[DFT-r2SCAN] crystalline iridium–a-Al2O3 interface, with 4.5 interfacial O atoms per nm² (remark: a learned potential made the glass; this method failed its lab check): Φ_m,eff = 5.791 eV
[r2SCAN with HSE06 band edges] MoOs–a-Al2O3 interface (remark: a learned potential made the glass; doubtful): p-type SBH = 4.179 eV
[r2SCAN+rVV10 with HSE06 band edges] R-3m Sr3V2O8(0001) on R-3 CaPdF6(01-12): ΔE_v (film relative to the substrate) = 2.25 eV, ΔE_c (film relative to the substrate) = 3.04 eV
[r2SCAN with HSE06 band edges] lanthanum monogermanide/boron phosphide (001) contact (remark: this method failed its lab check): n-type SBH = 0.99 eV, p-type SBH = 0.96 eV
[r2SCAN+rVV10] Mo5Ge3(100)/Ba4As2O(001) stack: shortest nearest-neighbour distance across the interface = 2.61 angstrom, interface dipole (ID) = 1.05 eV
[r2SCAN with hybrid band edges] a-Si0.8Tm0.2O1.9/silicon heterojunction (remark: a learned potential made the glass; this method failed its lab check; 4f levels left out): CBO (insulator minus the semiconductor) = 2.636 eV, VBO (barrier for holes from the semiconductor into the insulator) = 4.652 eV
[r2SCAN+rVV10] 2L-Bi2Te3 (remark: this method failed a lab check: work of separation): work of separation W_sep = 0.30 J m⁻²
[DFT-HSE06] I-42d CdGeAs2(110) on I-42d CdSnP2(110) (remark: not checked against measurements): ΔE_v (film relative to the substrate) = 0.37 eV, ΔE_c (film relative to the substrate) = -0.37 eV
[DFT-r2SCAN] ditantalum silicide/β-Ga2O3(001) contact: energy per unit interface area = 0.34 J m⁻²
[r2SCAN with HSE06 band edges] VIr3/3C-SiC(001) contact (remark: this method failed its lab check): n-type SBH = 0.67 eV, p-type SBH = 1.55 eV
[r2SCAN+rVV10 with HSE06 band edges] tantalum(V) nitride (011) covered by palladium(001): n-type SBH = 0.59 eV
[r2SCAN+rVV10] C54-structured titanium disilicide (001) covered by titanium nitride (001): W_sep = 2.14 J m⁻², min(W_sep, 2γ_metal) = 2.14 J m⁻², equilibrium interfacial distance d_0 = 2.30 angstrom
[r2SCAN+rVV10] P42/mnm IrO2(100) on F-43m BP(110): shortest nearest-neighbour distance across the interface = 1.44 angstrom, interface dipole (ID) = 0.40 eV
[dielectric-dependent PBE0] amorphous BYO3 on GaN (remark: a learned potential made the glass): calculated electronic band gap of the insulating layer = 7.197 eV
[DFT-r2SCAN] ScCu2Ga/InAlAs2(001) contact: energy per unit interface area = -0.04 J m⁻²
[r2SCAN+rVV10 with HSE06 band edges] film of lanthanum oxyorthosilicate (010) on boron arsenide (110): ΔE_v (film relative to the substrate) = -2.84 eV, ΔE_c (film relative to the substrate) = 1.65 eV
[r2SCAN+rVV10 with HSE06 band edges] film of gadolinium aluminate (001) on gallium antimonide (110) (remark: 4f levels left out): ΔE_v (film relative to the substrate) = -3.23 eV, ΔE_c (film relative to the substrate) = 2.99 eV
[DFT-r2SCAN] a-Ga2Ge2O7/1L tungsten diselenide heterojunction (remark: a learned potential made the glass; this method failed its lab check): mass density of the insulator = 4.064 g/cm^3, relative permittivity of the insulating film at optical frequencies = 2.834
[DFT-r2SCAN] YGa6 on InGaAs2(001): energy per unit interface area = -0.57 J m⁻²
[r2SCAN+rVV10 with HSE06 band edges] Pnma SrRuO3(010) on Amm2 BaTiO3(100) (remark: this method failed a lab check: a barrier's change between two metals on one substrate): n-type SBH = 1.17 eV, p-type SBH = 2.34 eV
[dielectric-dependent PBE0] a-TiO1.71N0.19/4H-SiC heterojunction (remark: a learned potential made the glass): calculated electronic band gap of the insulating layer = 3.911 eV
[r2SCAN+rVV10] LaPt2(111)/InGaN2(010) [wurtzite (10-10)] stack: shortest nearest-neighbour distance across the interface = 2.12 angstrom, interface dipole (ID) = -1.12 eV
[r2SCAN+rVV10] film of copper indium sulfide (110) on InGaP2(112) [zincblende (110)], lattice match 2 (remark: not checked against measurements): ΔE_v (film relative to the substrate) = 0.29 eV, ΔE_c (film relative to the substrate) = -0.74 eV
[r2SCAN+rVV10 with HSE06 band edges] monolayer W0.5Mo0.5Te2 stacked on monolayer molybdenum ditelluride (remark: this method failed a lab check: barrier for holes): ΔE_v (bottom layer relative to the top layer) = -0.186 eV
[r2SCAN+rVV10] rhombohedral indium monoselenide (0001)/AlInAs2(100) [zincblende (110)] stack: W_sep = 0.20 J m⁻², shortest nearest-neighbour distance across the interface = 3.43 angstrom, interface dipole (ID) = -0.02 eV
[r2SCAN+rVV10] Al5C3N(0001)/AlInAs2(112) [zincblende (110)] stack: W_sep = 0.45 J m⁻², shortest nearest-neighbour distance across the interface = 2.19 angstrom, interface dipole (ID) = -0.81 eV
[dielectric-dependent PBE0] a-Zr0.9Si0.1O1.71N0.19/1L tungsten disulfide heterojunction (remark: a learned potential made the glass; this method failed its lab check): calculated electronic band gap of the insulating layer = 5.148 eV
[r2SCAN+rVV10] indium monoselenide (0001) [P63/mmc]/dysprosium oxide (110) stack: W_sep = 0.41 J m⁻², shortest nearest-neighbour distance across the interface = 2.95 angstrom, interface dipole (ID) = 0.31 eV
[DFT-r2SCAN] O as an interstitial at the interface of NiGe(101) on Ge(111), 1.79×10¹⁴ per cm² (remark: another sort of site lies lower; an idealized interface; this method failed its lab check): E_rel of an interstitial in bulk Ge vs. the main interface site = 0.79 eV, energy of the Ge-site substitutional defect in the first atomic layer on the NiGe side, relative to the primary interface site = -0.08 eV, ΔE (main interface site → interfacial interstitial site) = 0.00 eV, relative energy of an interstitial in the bulk of NiGe (main interface site as zero) = 1.89 eV, energy at the Ni site in bulk NiGe relative to the main interface site = 1.68 eV
[r2SCAN+rVV10] ScNi2(110)/bismuth(01-12) stack: W_sep = 2.22 J m⁻², shortest nearest-neighbour distance across the interface = 2.56 angstrom, contact potential difference (CPD) = 0.21 eV
[r2SCAN+rVV10] Gd2BiO2(103)/molybdenum(110) stack: W_sep = 2.24 J m⁻², shortest nearest-neighbour distance across the interface = 2.06 angstrom, contact potential difference (CPD) = -0.82 eV
[r2SCAN with HSE06 band edges] Al3Mg–a-SiO2 interface (remark: a learned potential made the glass; doubtful): p-type SBH = 5.768 eV